First-principles data

Compound  Symmetry  Theory  Remark  Result
Fe7IrMnNi5  P4mm  MACE-MPA-0 (machine-learned potential)  -  ΔEf 0.0 eV/atom
LiMnOS  P3m1  PET-OMat-S (machine-learned potential)  without LO-TO splitting  highest-frequency Γ mode without LO–TO splitting 450 cm^-1